First-principles data

We ran revPBE on Li8Se3S (Pm-3m) (remark: doubtful: it includes the strain energy of another functional's geometry) and found that its alloy formation enthalpy from the Fm-3m parent compounds Li2S and Li2Se is 5.092 meV per atom.